DFT results

a mean-field microkinetic model on rev-vdW-DF2 (worse than guessing on published processes) gives thermal ALD of NbSi2 on Si-terminated NbSi2(10-12) from NbH3Cp2, then SiCl4, then H2 (doses: 10 Pa for 2 s then 100 Pa for 10 s then 100 Pa for 10 s, with 5 s purges) (remark: this model missed its lab check; the model has no sink for the precursor's carbon, so any that stays limits growth; saturation is unsure, as dense layers rebuild the surface; no growth of NbSi2, with solid SiC favoured; that may be false, as this functional puts deposition too far uphill) a net GPC (Nb, 200 °C) of 0.00 atoms/nm², a net GPC (Si, 200 °C) of 0.00 atoms/nm², a net GPC (Nb, 300 °C) of 0.00 atoms/nm² and a net GPC (Si, 300 °C) of 0.00 atoms/nm².